Simulation summary

[ωB97X-D3(BJ)] transition state of the gas-phase oxidative addition Rh(hfac)(CO) + HCl → RhH(hfac)Cl(CO), singlet path, step 1 of 2; hfac: hexafluoroacetylacetonate: length of the Cl–H bond that is cleaved in the reaction = 1.34 Å, Cl-H Mayer bond order (bond broken by the reaction) = 0.81, distance between the Rh and Cl atoms that become bonded in the reaction = 2.42 Å, Mayer bond order of the Rh–Cl bond formed in the reaction = 0.52, distance between the Rh and H atoms that become bonded in the reaction = 2.00 Å, Mayer bond order of the Rh–H bond formed in the reaction = 0.18